DFT results

With DFT-r2SCAN, we obtain for a (105) slab of Ni2NdSi2 [I4/mmm, No. 139] (non-spin-polarized) a WF of 3.68 eV.
Calculations on a (210) slab of TaHf2Si2 [P4/mbm, No. 127] with DFT-r2SCAN yield a WF of 4.08 eV.